{"compound": "polar orthorhombic (Pca21) ZrO2 with Zn on 3.12% of the cation sites and compensating vacancies on 1.56% of the O sites", "system": "(001) film at +2% biaxial strain, one quasi-random Zr31ZnO63 cell, uniform polarization reversal with oxygen crossing the cation planes, through Pbcm", "method": "GGA-PBEsol", "remark": "not checked against measurements", "switching barrier [meV per formula unit]": 136.1, "energy of the reversed state relative to the start, with the dopants left in place [meV per formula unit]": 0.0, "spontaneous polarization (half the charge switched along c) [μC/cm²]": 69.1}
{"compound": "polar Pca2₁ HfO₂ containing Gd on 6.25% of cation sites together with compensating O-site vacancies on 1.56% of O sites", "system": "(001) film, -3% biaxial strain, Hf₃₀Gd₂O₆₃ SQS cell, homogeneous polarization switching with polar and spacer layers interchanged", "method": "r²SCAN", "remark": "not checked against measurements", "switching barrier [meV per formula unit]": 74.6, "energy of the reversed state relative to the start, with the dopants left in place [meV per formula unit]": 27.6, "spontaneous polarization (half the charge switched along c) [μC/cm²]": 56.8}
{"compound": "La/Ta co-substituted Pca2₁ Hf₀.₅Zr₀.₅O₂ (La on 6.25% of cation sites, Ta on 6.25% of cation sites)", "system": "(001) film, +2% biaxial strain, Hf₁₄Zr₁₄La₂Ta₂O₆₄ SQS cell, homogeneous polarization switching with polar and spacer layers interchanged", "method": "r²SCAN", "remark": "not checked against measurements", "switching barrier [meV per formula unit]": 2.4, "energy of the reversed state relative to the start, with the dopants left in place [meV per formula unit]": -3.6, "spontaneous polarization (half the charge switched along c) [μC/cm²]": 38.9}
{"compound": "polar Pca2₁ HfO₂ containing Ca on 6.25% of cation sites together with compensating O-site vacancies on 3.12% of O sites", "system": "(001) film, 0% biaxial strain, Hf₃₀Ca₂O₆₂ SQS cell, homogeneous polarization switching with polar and spacer layers interchanged", "method": "GGA-PBEsol", "remark": "not checked against measurements", "switching barrier [meV per formula unit]": 67.8, "energy of the reversed state relative to the start, with the dopants left in place [meV per formula unit]": 44.5, "spontaneous polarization (half the charge switched along c) [μC/cm²]": 47.3}
{"compound": "Y/Cl co-substituted polar orthorhombic ZrO₂, Y at 6.25% of the cation sublattice and Cl at 3.12% of the anion sublattice", "system": "fully relaxed, one Zr₃₀Y₂O₆₂Cl₂ SQS, uniform shift-across (SA) switching path through Pbcm, O passing through the cation planes", "method": "r²SCAN", "remark": "not checked against measurements", "switching barrier [meV per formula unit]": 116.5, "energy of the reversed state relative to the start, with the dopants left in place [meV per formula unit]": 1.8, "spontaneous polarization (half the charge switched along c) [μC/cm²]": 63.7}
{"compound": "Sc/V co-substituted Pca2₁ HfO₂ (Sc on 6.25% of cation sites, V on 6.25% of cation sites)", "system": "zero external stress, single Hf₂₈Sc₂V₂O₆₄ SQS cell, lowest-lying free (unconstrained) switching path found, 32-f.u. cell", "method": "r²SCAN", "remark": "not checked against measurements", "switching barrier [meV per formula unit]": 23.9}
{"compound": "wz-GaN:Sr,Si with 4.17% Sr and 4.17% Si as percentages of all cation sites", "system": "zero external stress, single Ga₄₄Sr₂Si₂N₄₈ SQS cell, lowest-lying free (unconstrained) switching path found, 48-f.u. cell", "method": "r²SCAN+rVV10", "remark": "not checked against measurements", "switching barrier [meV per formula unit]": 111.3}
{"compound": "wz-GaN:Sr,Ge with 16.7% Sr and 16.7% Ge as percentages of all cation sites", "system": "zero external stress, single Ga₃₂Sr₈Ge₈N₄₈ SQS cell, lowest-lying free (unconstrained) switching path found, 48-f.u. cell", "method": "HSE06 on r²SCAN+rVV10 geometries", "remark": "not checked against measurements", "switching barrier [meV per formula unit]": 67.6}
{"compound": "wz-AlN:Ca,Zr with 16.7% Ca and 16.7% Zr as percentages of all cation sites", "system": "(0001) epitaxial film, biaxial strain of -1%, alloy modelled by one Al₃₂Ca₈Zr₈N₄₈ SQS, spatially uniform P reversal passing through hexagonal BN-like layers", "method": "r²SCAN", "remark": "not checked against measurements", "switching barrier [meV per formula unit]": 371.0, "energy of the reversed state relative to the start, with the dopants left in place [meV per formula unit]": -15.0, "spontaneous polarization (half the charge switched along c) [μC/cm²]": 116.8}
{"compound": "layer-doped Pca21 ZrO₂ (Al cation fraction 6.25%, adjacent cation planes parallel to the ab plane filled in succession, charge compensated by vacancies on 1.56% of the O sublattice)", "system": "shift-across path via Pbcm (O crosses the cation planes), homogeneous reversal, Zr₃₀Al₂O₆₃ cell, zero stress", "method": "HSE06 on r²SCAN+rVV10 geometries", "remark": "not checked against measurements", "switching barrier [meV per formula unit]": 135.1}
{"compound": "polar Pca2₁ ZrO₂ containing In on 6.25% of cation sites together with compensating O-site vacancies on 1.56% of O sites", "system": "(001) epitaxial film, biaxial strain of +2%, alloy modelled by one Zr₃₀In₂O₆₃ SQS, spatially uniform switching via a tetragonal structure", "method": "GGA-PBEsol", "remark": "not checked against measurements; the band's highest image may be no saddle; the tetragonal structure is no minimum here, so the path may pass by others", "switching barrier [meV per formula unit]": 31.4}
{"compound": "wz-AlN:Sr,Sn with 12.5% Sr and 12.5% Sn as percentages of all cation sites", "system": "zero external stress, single Al₃₆Sr₆Sn₆N₄₈ SQS cell, lowest-lying free (unconstrained) switching path found, 48-f.u. cell", "method": "r²SCAN+rVV10", "remark": "not checked against measurements", "switching barrier [meV per formula unit]": 68.5}
{"compound": "polar Pca2₁ HfO₂ containing Be on 3.12% of cation sites together with compensating O-site vacancies on 1.56% of O sites", "system": "film orientation (111), -2% biaxial strain, single quasi-random Hf₃₁BeO₆₃ supercell, lowest unconstrained path located for switching 32 formula units", "method": "LDA", "remark": "not checked against measurements", "switching barrier [meV per formula unit]": 33.7}
{"compound": "wurtzite GaN with Zn on 25% of the cation sites and W on 8.33% of the cation sites", "system": "stress-free, one quasi-random Ga32Zn12W4N48 cell, lowest unconstrained path found for polarization reversal in 48 formula units", "method": "r²SCAN", "remark": "not checked against measurements", "switching barrier [meV per formula unit]": 99.2}
{"compound": "polar orthorhombic (Pca21) Hf0.5Zr0.5O2 with Sr on 3.12% of the cation sites and compensating vacancies on 1.56% of the O sites", "system": "(001) film at +2% biaxial strain, one quasi-random Zr16Hf15SrO63 cell, uniform polarization reversal with the polar and spacer layers swapping roles", "method": "r²SCAN", "remark": "not checked against measurements", "switching barrier [meV per formula unit]": 12.9, "energy of the reversed state relative to the start, with the dopants left in place [meV per formula unit]": 9.9, "spontaneous polarization (half the charge switched along c) [μC/cm²]": 39.0}
{"compound": "wz-AlN:Mg,Zr with 8.33% Mg and 8.33% Zr as percentages of all cation sites", "system": "(0001) epitaxial film, biaxial strain of 0%, alloy modelled by one Al₄₀Mg₄Zr₄N₄₈ SQS, spatially uniform P reversal passing through hexagonal BN-like layers", "method": "HSE06 on r²SCAN+rVV10 geometries", "remark": "not checked against measurements", "switching barrier [meV per formula unit]": 318.2}